DFT results

La2Ba3Sb4 [P21/c] by DFT-r2SCAN -> energy of formation -1.4 eV per atom